Computed values

Task: estimate the r2SCAN result for SrPtSn [P-62m].
Answer: Sr 4d PDOS at E_F (states/eV/Sr atom) 0.36, Pt 5d PDOS at E_F (states/eV/Pt atom) 0.22, Sn 5s PDOS at E_F (states/eV/Sn atom) 0.024 and Sn 5p PDOS at E_F (states/eV/Sn atom) 0.52

Q: What does r2SCAN+rVV10 give for orthorhombic CeAmPo6 [Amm2]?
A: The Ce 5d PDOS at E_F (states/eV/Ce atom) is 0.10, the Ce 4f PDOS at E_F (states/eV/Ce atom) is 1.21, the Am 6d PDOS at E_F (states/eV/Am atom) is 0.14, the Am 5f PDOS at E_F (states/eV/Am atom) is 1.23 and the Po 6p PDOS at E_F (states/eV/Po atom) is 0.35.

Q: What does r2SCAN give for monoclinic Co5Rh [C2/m]?
A: The Co 3d PDOS at E_F (states/eV/Co atom) is 0.79 and the Rh 4d PDOS at E_F (states/eV/Rh atom) is 0.64.

Task: estimate the r2SCAN result for Mg4Ga5 [C2/m].
Answer: Ga 4s PDOS at E_F (states/eV/Ga atom) 0.088 and Ga 4p PDOS at E_F (states/eV/Ga atom) 0.33

Task: estimate the r2SCAN result for cubic Y4Rh7Sb6 [Im-3m].
Answer: Y 4d PDOS at E_F (states/eV/Y atom) 0.39, Rh 4d PDOS at E_F (states/eV/Rh atom) 0.62, Sb 5s PDOS at E_F (states/eV/Sb atom) 0.049 and Sb 5p PDOS at E_F (states/eV/Sb atom) 0.25

Q: What does r2SCAN give for RuRh5 [Cmmm]?
A: The Ru 4d PDOS at E_F (states/eV/Ru atom) is 1.31 and the Rh 4d PDOS at E_F (states/eV/Rh atom) is 0.99.

Q: What does r2SCAN give for tetragonal Ti2Ta2Pt [I4/mmm]?
A: The Ti 3d PDOS at E_F (states/eV/Ti atom) is 0.79, the Ta 5d PDOS at E_F (states/eV/Ta atom) is 0.82 and the Pt 5d PDOS at E_F (states/eV/Pt atom) is 0.19.

Q: What does r2SCAN give for tetragonal Sc2ZnSn [P4/mmm]?
A: The Sc 3d PDOS at E_F (states/eV/Sc atom) is 0.89, the Zn 3d PDOS at E_F (states/eV/Zn atom) is 0.007, the Sn 5s PDOS at E_F (states/eV/Sn atom) is 0.012 and the Sn 5p PDOS at E_F (states/eV/Sn atom) is 0.17.

Q: What does r2SCAN+rVV10 give for monoclinic Sc4SnSbTe2 [P2/m]?
A: The Te 5p PDOS at E_F (states/eV/Te atom) is 0.049.

Q: What does r2SCAN give for rhombohedral SrAu6Si [R-3m]?
A: The Sr 4d PDOS at E_F (states/eV/Sr atom) is 0.31, the Au 5d PDOS at E_F (states/eV/Au atom) is 0.091 and the Si 3p PDOS at E_F (states/eV/Si atom) is 0.66.

Task: estimate the r2SCAN result for cubic TaVWMo [F-43m].
Answer: Ta 5d PDOS at E_F (states/eV/Ta atom) 0.67, V 3d PDOS at E_F (states/eV/V atom) 1.34, W 5d PDOS at E_F (states/eV/W atom) 0.42 and Mo 4d PDOS at E_F (states/eV/Mo atom) 0.47

Task: estimate the r2SCAN+rVV10 result for La6Sn2TeSe3 [C2/m].
Answer: La 5d PDOS at E_F (states/eV/La atom) 0.54, La 4f PDOS at E_F (states/eV/La atom) 0.094, Sn 5s PDOS at E_F (states/eV/Sn atom) 0.001, Sn 5p PDOS at E_F (states/eV/Sn atom) 0.19, Te 5s PDOS at E_F (states/eV/Te atom) 0.002 and Te 5p PDOS at E_F (states/eV/Te atom) 0.061